First-principles data

- rhombohedral Ge2ZrSnO6 (R3m): GGA-PBEsol hole eff. mass (directional harmonic avg.) 1.988 m0
- monoclinic KFeTe2 (C2/c): PBE+U hole eff. mass (directional harmonic avg.) 0.776 m0, largest on-site spin moment 3.503 μB
- MgZn2O3 (P3m1): GGA-PBE (remark: doubtful) hole eff. mass (directional harmonic avg.) 0.632 m0
- orthorhombic HfSnSi2O8 (Immm): PBEsol+U hole eff. mass (directional harmonic avg.) 1.519 m0
- Zr3TiO8 (Amm2): LDA (remark: doubtful) hole eff. mass (directional harmonic avg.) 1.657 m0
- MnZnO3 (R32), -1.5% biaxial strain in the (0001) plane: LDA (remark: doubtful) hole eff. mass (directional harmonic avg.) 4.015 m0
- orthorhombic GaB3N2P2 (Pmm2), under 2 GPa: rVV10 hole eff. mass (directional harmonic avg.) 0.387 m0
- Pb2HfTiO6 (Pmm2): GGA-PBE (remark: doubtful) hole eff. mass (directional harmonic avg.) 0.539 m0
- monoclinic ordered Ge0.5Si0.5O2 (P21/c): GGA-PBEsol hole eff. mass (directional harmonic avg.) 1.262 m0
- WMoS2Se2 (Pm), -4.5% biaxial strain in the (001) plane, other dimensions held: LDA hole eff. mass (directional harmonic avg.) 0.998 m0
- monoclinic ordered MoSe0.75Te1.25 (Pm), (001)-plane biaxial strain: -1%: rev-vdW-DF2 (remark: doubtful) hole eff. mass (directional harmonic avg.) 1.685 m0
- monoclinic ordered Ge0.25Si0.75 (Pm): GGA-PBE hole eff. mass (directional harmonic avg.) 0.178 m0